At the r2SCAN meta-GGA level, SnZnGe2O6 [R3] (R3 order with 29% unlike pairs) shows a heat of formation of -1.50 eV atom⁻¹.
According to DFT (PBEsol), SrPtTl6 [No. 123] has a heat of formation of -0.11 eV atom⁻¹.
At the MACE-MPA-0 (machine-learned potential) level, CoNi2In4 [R-3m] shows a heat of formation of 0.05 eV atom⁻¹.
At the PET-OMat-S (machine-learned potential) level, CePtZn2 [No. 63] shows a heat of formation of -0.68 eV atom⁻¹.
At the r2SCAN+rVV10 level, Y2CrMoCSi2 [Cm] shows a heat of formation of -0.64 eV atom⁻¹.
At the r2SCAN meta-GGA level, CaRh5 [No. 191] shows a heat of formation of -0.09 eV atom⁻¹.
According to DFT-LDA, HfMgTi2P2 [No. 107] (remark: doubtful: it includes the strain energy of another functional's geometry) has a heat of formation of -0.89 eV atom⁻¹.
At the optB88-vdW level, Sc2InGa2N5 [No. 2] (remark: doubtful: it includes the strain energy of another functional's geometry) shows a heat of formation of -1.04 eV atom⁻¹.
At the DFT-LDA level, CdGeIn2O5 [P3m1] shows a heat of formation of -1.41 eV atom⁻¹.
According to HSE06 hybrid DFT, Sr4CuAuAs2 [No. 107] (remark: doubtful: it includes the strain energy of another functional's geometry) has a heat of formation of -0.78 eV atom⁻¹.
Experiment gives LiNbO3 (R3c) a formation enthalpy of -1338 kJ/mol. According to r2SCAN meta-GGA, ilmenite-type lithium niobate [No. 148] has a heat of formation of -2.83 eV atom⁻¹.
According to LAK, Ga3BiTe2 [No. 139] has a heat of formation of -0.01 eV atom⁻¹.